Q: What does LAK on r2SCAN geometries give for an O atom (bonded to 2 In and 1 Zn at 1.95 to 2.15 Å) in indium zinc oxide (amorphous, 1 In per 1 Zn) (defect-free, quenched sample 5) (remark: such values missed their lab check; a learned potential made the glass)?
A: The electric quadrupole coupling constant C_Q of the O-17 nucleus is 2.70 MHz.

Task: estimate the ωB97M-V/C-PCM//B3LYP-D4 result for the Si–N bond-breaking reaction between HF₂⁻ and a cluster mimicking silicon nitride (SiF₃-N(SiH₃)₂) under aqueous conditions (2 further explicit waters, etchant at 1 mol/L, associative path) (remark: this method missed its lab check; ωB97M-V's Si-N barriers are far below those from measured etch rates).
Answer: Gibbs free energy of activation ΔG‡ at 25 °C for the greatest climb from the reactants or any previously reached minimum 53.8 kJ/mol and decadic logarithm of the Eyring–Polanyi rate per bond in s⁻¹ at 25 °C with etchant at 1 mol dm⁻³ 3.4

Task: estimate the r²SCAN result for an In atom (bonded to 4 O; to 5 O without the defect; 2.56 Å from the defect) at an O vacancy holding one H (charge -1; as H on metal; the missing O was bonded to 4 In; nearest metals In at 1.7 Å, In at 1.9 Å, In at 2.6 Å, In at 2.6 Å and In at 4.0 Å) in amorphous indium gallium zinc oxide with an atomic ratio of In:Ga:Zn = 10:1:1 (remark: not checked against measurements; a learned potential made the glass; it may ionize in a larger cell; metals trap two of the electrons, and in HSE06 such forms are almost never as stable as charge +1; without the cell's charged background, about 0.2 eV higher per unit of positive charge; with the core hole its sign may differ).
Answer: initial-state indium 1s core-electron binding energy minus its mean value in the film without defects 0.41 eV and ΔE_B(In 1s, initial state) with respect to the same site in the defect-free cell -0.03 eV

Q: What does r2SCAN on HSE06 geometries give for the complex formed by a substitutional Cl impurity at the O site and a substitutional Ge impurity at the Zr site (Cl_O–Ge_Zr) in monoclinic ZrO₂ (charge 0, spin 1/2, on the O site with 3 Zr at a mean 2.09 Å, about C1 symmetry, nucleus: Zr with 6 O at 2.05 to 2.24 Å and 1 Cl at 2.44 Å, 4.57 Å from the atom with the most spin) (remark: this charge is never the stable one; the isotropic part lacks core polarization; in a test radical the isotropic part was over 25% off the all-electron value)?
A: The b(⁹¹Zr) (axial hf coupling, A∥ = a + 2b) is -2.06 MHz.

Task: estimate the GGA-PBEsol result for the band of the symmetric C-H stretch of CH3 bonded to Si (one mode per cell) at the reacting site after the step SiH3CH3(g) → SiH3* + CH3* (at two bonded surface atoms (bare Si and bare Si)) on Si(110) slab with H atoms on the remaining surface sites (1.3 nm² cell) (remark: the product may have lower forms).
Answer: vibrational frequency in the harmonic approximation 2939 cm^-1

Q: What does HSE06 ΔSCF on r2SCAN+rVV10 geometries give for a Ga atom (bonded to 3 C, and to O of the surface) of intact adsorbed GaEt3 on TiO₂(101) (anatase, clean surface) (coverage 0.86 per nm²) (remark: not checked against measurements)?
A: The core-electron binding-energy shift, Ga 2p3/2, relative to Ga bonded to 3 C in GaEt3 gas is -1.50 eV.

Task: estimate the LAK with a full core hole on r2SCAN geometries result for an O atom (of a hydroxyl; neighbours Ga at 2.02 Å (which has 6 O), Zn at 2.08 Å (4 O); H at 0.987 Å; 0.99 Å from the defect) at interstitial H (charge +1; as a hydroxyl; nearest metals Zn at 2.3 Å, Ga at 2.5 Å, Ga at 2.6 Å, In at 2.6 Å and In at 2.9 Å) in amorphous indium gallium zinc oxide with an atomic ratio of In:Ga:Zn = 2:1:3 (1 eV broadening, energy scale calibrated to ZnO's measured peak) (remark: such values missed their lab check; a learned potential made the glass).
Answer: O K-edge XANES onset energy at σ = 0.25 Mb 533.58 eV, intensity-weighted mean energy of the O K-edge absorption (528–548 eV) 539.23 eV, energy position of peak 1 of 2 in the O K-edge X-ray absorption near-edge structure 537.1 eV and energy position of oxygen K-edge XANES peak 2 of 2 540.8 eV

Task: estimate the rev-vdW-DF2 result for AlH(Me-amd) adsorbed on Al-terminated Ni2Al3(10-11) (Me-amd: N,N'-dimethylacetamidinate).
Answer: length of the C–C bond in the adsorbed state 1.52 Å and length of the Al–H bond in the adsorbed state 1.60 Å

Q: What does LAK with a full core hole on r2SCAN geometries give for an O atom (neighbours In at 2.08 Å (which has 6 O), In at 2.11 Å (6 O), In at 2.26 Å (7 O)) in indium gallium oxide (amorphous, 2 In per 1 Ga) (defect-free, quenched sample 2, 1 eV broadening, energy scale calibrated to ZnO's measured peak) (remark: such values missed their lab check; a learned potential made the glass)?
A: The O K-edge XANES onset energy at σ = 0.25 Mb is 531.19 eV, the intensity-weighted mean energy of the O K-edge absorption (528–548 eV) is 538.22 eV, the energy position of peak 1 of 4 in the O K-edge X-ray absorption near-edge structure is 532.9 eV, the energy position of oxygen K-edge XANES peak 2 of 4 is 535.9 eV, the position of the 3rd of 4 oxygen K-edge X-ray absorption peaks is 539.3 eV and the X-ray absorption peak energy E_p (O K edge, 4th of 4 peaks) is 546.3 eV.

Task: estimate the r2SCAN on r2SCAN+rVV10 geometries result for an Al atom (in AlCl2; bonded to 2 Cl, and to Co of the surface) of reacted AlMeCl2 (split into AlCl2 (on Co) and CH3 (on Si)) on adsorbate-free (111) surface of CoSi₂ with Si/Co/Si as its top three atomic layers (coverage 0.91 per nm²) (remark: other products may be lower).
Answer: Al Bader charge (ground state) 2.13 e, atoms-in-molecules (AIM) charge on Al with the core vacancy present and its charge counted 1.39 e and screening electrons gained by the adsorbate with the core hole (Bader count, which overstates charge transfer) 1.51

Q: What does r2SCAN+rVV10//rev-vdW-DF2 give for chd adsorbed on Mo(110) precovered with 1.7 PhEt per nm² (1.75 nm² cell, PhEt: ethylbenzene, chd: 1,3-cyclohexadiene) (remark: the same calculation in rev-vdW-DF2 missed its lab check on clean surfaces; the search may have missed a lower arrangement of the layer; the clean surface's cell may differ in width)?
A: The change in adsorption energy relative to the clean surface (positive = weaker binding) is 0.51 eV.

Q: What does r2SCAN on HSE06 geometries give for the complex formed by a substitutional Be impurity at the B site and a substitutional Si impurity at the B site (Be_B–Si_B) in hexagonal BN (at the measured lattice, charge +1, spin 1/2, about C1 symmetry, nucleus: Si with 4 N at 1.63 to 1.99 Å, part of the defect, 4.06 Å from the atom with the most spin)?
A: The ∫(ρ↑ − ρ↓) dV over the atom's Voronoi cell is 0.000 electrons.

Q: What does RPBE//rev-vdW-DF2 give for Ti(CH₃)Cl₃* + H* -> TiCl₃* + CH₄* on Si/Ti-terminated C54 TiSi₂ (131) (lattice parameters a < b < c)?
A: The transition-state energy relative to the separately adsorbed reactants is 0.64 eV.

Task: estimate the r2SCAN+rVV10 on rescaled r2SCAN geometries result for F migration by the interstitial mechanism in WC (P-6m2) (on the way F takes a site of C and pushes that atom out) (remark: not checked against measurements; a lower path may have been missed).
Answer: activation barrier for 3D migration neglecting zero-point vibrational energy 3.67 eV and E_m for 3D diffusion (incl. r2SCAN ZPE) 3.62 eV

Task: estimate the HSE06 on r2SCAN geometries result for an O atom (bonded to 2 Ga; 3.88 Å from the defect) at interstitial H (charge +1; as a hydroxyl; nearest metals Ga at 2.4 Å, Ga at 2.5 Å, Zn at 2.8 Å, Zn at 2.8 Å and Ga at 3.0 Å) in amorphous Ga-Zn oxide (Ga:Zn = 1:1) (remark: such values missed their lab check; a learned potential made the glass).
Answer: electric quadrupole coupling constant C_Q of the O-17 nucleus -5.78 MHz

Task: estimate the BEEF-vdW on rev-vdW-DF2 geometries result for an ordered monolayer of the amine C18H39N (R-NH2 → RNH2*, R = octadecyl) on clean Cu(110) (4.46 molecules per nm², 2 per cell) (remark: not checked against measurements; a thicker slab binds a little more weakly).
Answer: per-molecule reaction energy ΔE_r (from the uncoated surface and gaseous reactant, ΔE_r < 0 favorable) -1.69 eV